single Sc adatom on suspended graphene containing a H-passivated divacancy, one H on each of its 4 edge atoms, TS for passing through the sheet | r²SCAN+rVV10 | distance from the sheet's mid-plane: 0.00 Å | Bader charge of Sc: 1.58 e | shortest Sc-H distance: 2.11 Å | shortest Sc-C distance: 2.15 Å | deformation energy of the sheet: 2.57 eV
one Cs atom on free-standing pristine monolayer 1T-ZrS2, where it lands | r²SCAN+rVV10 (remark: this method missed its lab check) | distance from the sheet's mid-plane: 4.10 Å
one Li atom on free-standing pristine graphene, where it lands | r²SCAN+rVV10 (remark: this method missed its lab check) | distance from the sheet's mid-plane: 1.72 Å
single Pt adatom on suspended graphene with a tetravacancy made by removing one C atom and its three neighbours, each of its 6 edge atoms terminated by one H, at its adsorption site | r²SCAN+rVV10 (remark: this method missed its lab check) | distance from the sheet's mid-plane: 0.99 Å
K adatom on free-standing 1H-MoS₂ monolayer with a MoS_6 vacancy, one Mo removed with all six nearest S, at its adsorption site | r²SCAN+rVV10 (remark: this method missed its lab check) | distance from the sheet's mid-plane: 2.46 Å
one cobalt atom on an unsupported 1T-PtSe₂ monolayer with two selenium vacancies, one on each side, at the closest possible distance, at its adsorption site | r²SCAN+rVV10 (remark: this method missed its lab check) | distance from the sheet's mid-plane: 1.13 Å
one Cs atom on free-standing monolayer 1H-MoSe2 with two Se vacancies, one in each face and as close as they can be, where it lands | r²SCAN+rVV10 (remark: this method missed its lab check) | distance from the sheet's mid-plane: 3.77 Å
single Fe atom on freestanding 1H-phase TaS₂ monolayer with two S vacancies on opposite faces at nearest sites, TS for passing through the sheet | rev-vdW-DF2 | distance from the sheet's mid-plane: 0.22 Å | Bader charge of Fe: -0.48 e | Hirshfeld moment of Fe: 1.23 μB | net spin moment: 1.25 μB | shortest Fe-Ta distance: 2.30 Å | deformation energy of the sheet: 0.70 eV